Computed values

Crystal	Space group	Case	Functional	Result
ordered Hf$_{1.5}$Zr$_{0.5}$CN	I4/mmm, tetragonal	neutral vacant zirconium site, 32-atom cell	r²SCAN	density of states within about 0.4 eV of the Fermi energy 0.169 states/eV per atom
ordered Si$_{1.5}$Ge$_{0.5}$C	P3m1, trigonal	-	GGA-PBEsol	density of states within about 0.4 eV of the Fermi energy 0.190 states/eV per atom
Al14 Ni1 Pt1	Cmmm, orthorhombic	-	GGA-PBE	density of states within about 0.4 eV of the Fermi energy 0.355 states/eV per atom
Re1 S3 Se1 W1	P3m1, trigonal	phosphorus atom occupying a sulfur lattice site (site 1 of 3), 16.7% P	r2SCAN+rVV10	density of states within about 0.4 eV of the Fermi energy 0.235 states/eV per atom
Mo1 S2 Se2 Ta1	P3m1, trigonal	phosphorus atom occupying a sulfur lattice site (next to 3 Ta), 1 in 8	GGA-PBE	density of states within about 0.4 eV of the Fermi energy 0.359 states/eV per atom
ordered Mg$_{0.75}$Cd$_{0.25}$Cu$_{2}$	P$\bar{4}$m2, tetragonal	-	LDA	density of states within about 0.4 eV of the Fermi energy 0.364 states/eV per atom
TiMoTe3Se	-	sheet	GGA-PBE	density of states within about 0.4 eV of the Fermi energy 0.645 states/eV per atom; alloy formation energy referenced to the corresponding TiMoSe$_{4}$ and TiMoTe$_{4}$ sheets 7.076 meV per atom
C5 Mo1 Si4	R3m, rhombohedral	-	GGA-PBEsol	density of states within about 0.4 eV of the Fermi energy 0.186 states/eV per atom